Y2ScAlN4 (space group I-4)
functional: PBEsol
static dielectric constant: 12

Sc2AsPO8 (space group Amm2)
functional: PBEsol
static dielectric constant: 13

AgZn2BO4 (space group I-42m)
functional: PBEsol
remark: doubtful
static dielectric constant: 11

B1 CsCl
functional: PBEsol
static dielectric constant: 6
measured: CsCl (Pm-3m): static permittivity 7.2 (table mostly at 300 K)

CsSnSb (space group P63mc)
functional: PBEsol
remark: doubtful
static dielectric constant: 14

Zn4Te3S (space group P-43m)
functional: PBEsol
remark: doubtful
static dielectric constant: 11

InGaP2 (space group Cm)
functional: PBEsol
remark: doubtful
static dielectric constant: 14

CuAlSeTe (space group Cc)
functional: PBEsol
remark: doubtful
static dielectric constant: 11

BaMgS2O8 (space group R-3)
functional: PBEsol
static dielectric constant: 8

Sn2GeSiO8 (space group P2/m)
functional: PBEsol
static dielectric constant: 14

KLi2Sb (space group Pmmn)
functional: PBEsol
remark: doubtful
static dielectric constant: 12

Sc5As3Se3 (space group Pmm2)
functional: PBEsol
remark: doubtful
static dielectric constant: 11

CsRb3Sc4S8 (space group R3m)
functional: PBEsol
static dielectric constant: 15

LiAgSb2O4 (space group Pm)
functional: PBEsol
static dielectric constant: 16

GaB3N4 (space group P-43m)
functional: PBEsol
static dielectric constant: 9

SrCaAg2O4 (space group P-1)
functional: PBEsol
remark: doubtful
static dielectric constant: 23